{"compound": "ZrRuSi contact on BAs(001)", "method": "r2SCAN", "interfacial energy per unit area (γ_int) [J/m²]": 0.83}
{"compound": "Re contact on BeTe(001)", "method": "r2SCAN", "interfacial energy per unit area (γ_int) [J/m²]": 1.97}
{"compound": "MgY contact on 6H-SiC(0001)", "method": "r2SCAN", "interfacial energy per unit area (γ_int) [J/m²]": 0.95}
{"compound": "GdSi2 contact on AlN(10-10)", "method": "r2SCAN", "interfacial energy per unit area (γ_int) [J/m²]": 1.70}
{"compound": "ZrN contact on Ge(111)", "method": "r2SCAN", "interfacial energy per unit area (γ_int) [J/m²]": 1.80}
{"compound": "ErZn12 contact on α-Ga2O3(0001)", "method": "r2SCAN", "interfacial energy per unit area (γ_int) [J/m²]": 0.23}
{"compound": "TaRh3 on 4H-SiC(000-1)", "method": "r2SCAN", "interfacial energy per unit area (γ_int) [J/m²]": 0.86}
{"compound": "Pd2As contact on β-Ga2O3(100)", "method": "r2SCAN", "interfacial energy per unit area (γ_int) [J/m²]": 1.49}
{"compound": "ErSi contact on 4H-SiC(000-1)", "method": "r2SCAN", "interfacial energy per unit area (γ_int) [J/m²]": 1.98}
{"compound": "Nb5Te4 on Si(001)", "method": "r2SCAN", "interfacial energy per unit area (γ_int) [J/m²]": 0.73}
{"compound": "Mg2Cu contact on α-Ga2O3(0001)", "method": "r2SCAN", "interfacial energy per unit area (γ_int) [J/m²]": -5.23}
{"compound": "VGe2 contact on AlGaAs2(001)", "method": "r2SCAN", "interfacial energy per unit area (γ_int) [J/m²]": 1.13}
{"compound": "Gd3Si5 contact on InP(110)", "method": "r2SCAN", "interfacial energy per unit area (γ_int) [J/m²]": -0.06}
{"compound": "Ir2Si on N-terminated diamond(111)", "method": "r2SCAN", "interfacial energy per unit area (γ_int) [J/m²]": 4.95}
{"compound": "YC2 contact on AlGaN2(0001)", "method": "r2SCAN", "interfacial energy per unit area (γ_int) [J/m²]": 0.73}
{"compound": "W on BAs(110)", "method": "r2SCAN", "interfacial energy per unit area (γ_int) [J/m²]": 2.10}
{"compound": "Al on SiGe(001)", "method": "r2SCAN", "interfacial energy per unit area (γ_int) [J/m²]": 0.92}
{"compound": "Tb contact on ZnSe(110)", "method": "r2SCAN", "interfacial energy per unit area (γ_int) [J/m²]": -2.98}
{"compound": "Pd3Pb on GaN(000-1)", "method": "r2SCAN", "interfacial energy per unit area (γ_int) [J/m²]": 0.53}
{"compound": "ZrCr2 contact on ZnO(000-1)", "method": "r2SCAN", "interfacial energy per unit area (γ_int) [J/m²]": -3.16}
{"compound": "Sc3FeC4 contact on 4H-SiC(000-1)", "method": "r2SCAN", "interfacial energy per unit area (γ_int) [J/m²]": 1.64}
{"compound": "ErAs contact on Si(110)", "method": "r2SCAN", "interfacial energy per unit area (γ_int) [J/m²]": 1.19}
{"compound": "TiNi contact on 3C-SiC(110)", "method": "r2SCAN", "interfacial energy per unit area (γ_int) [J/m²]": 1.46}
{"compound": "TaAl3 contact on GaN(10-10)", "method": "r2SCAN", "interfacial energy per unit area (γ_int) [J/m²]": 0.82}